{"compound": "Ru2Al3", "space_group": "I4/mmm", "system": "vacancy-assisted Ta migration, starting from Ta on Ru's site and a vacancy of Ru, whose lowest pair has Ta moved to Al's site", "method": "DFT (r2SCAN)", "remark": "not checked against measurements; an upper bound; activation energies built on it missed their lab check", "migration barrier within the (001) plane [eV]": 3.44, "upper bound on the 3D migration barrier [eV]": 9.21, "highest saddle-point energy for solute jumps, relative to the most stable solute–vacancy pair [eV]": 2.22}